DFT results

Compound; Symmetry; Method; Formation energy per atom [eV atom⁻¹]
CeTe2S; Cmcm; r2SCAN+rVV10; -1.40
FeMn; C2/m, monoclinic; DFT-r2SCAN; 0.16
Zr4Ti2Ga3C3; C2/c; DFT-r2SCAN; -0.83
AuAg4Pd4; I4/mmm, tetragonal; DFT-r2SCAN; -0.09
ZnNiMg2; Imm2, orthorhombic; DFT-r2SCAN; -0.12
Al4Cu3Ni; P4/mmm, tetragonal; DFT-r2SCAN; -0.33
Ga4PtSc5; P4/mmm, tetragonal; DFT-r2SCAN; -0.78
Ni14MgY3; R3m, rhombohedral; DFT-r2SCAN; -0.30
K2P3; Fddd, orthorhombic; r2SCAN+rVV10; -0.56
UCsBr6; R-3m, rhombohedral; r2SCAN+U; -1.62
PtC10N2H10Cl2; P-1; r2SCAN+rVV10; -0.13
LaIr2Ga5; Immm; DFT-r2SCAN; -0.65
YbK6I8; Fm-3m, cubic; r2SCAN+rVV10; -1.69
Co21B6Sb2; Fm-3m; DFT-r2SCAN; -0.08
Al2MnY6; P-62m, hexagonal; DFT-r2SCAN; -0.20
PuCu2K2Te4; C2/m, monoclinic; r2SCAN+rVV10; -0.92
C13H12ClCuN9S; Cmc2_1, orthorhombic; r2SCAN+rVV10; -0.06
ZrYLa2As4; P2/m, monoclinic; r2SCAN+rVV10; -1.69
WTiZnO6; P-31c, trigonal; DFT-r2SCAN; -2.45
Ni4Co3W; I4/mmm, tetragonal; DFT-r2SCAN; 0.04
Rh4MnCa2Ge3; P-4m2, tetragonal; DFT-r2SCAN; -0.76
Zr3NiPt2Al3; P-62m; DFT-r2SCAN; -0.98
AlIrMnHf; I-4m2, tetragonal; DFT-r2SCAN; -0.72
CaBiO3; C2/c; DFT-r2SCAN; -1.98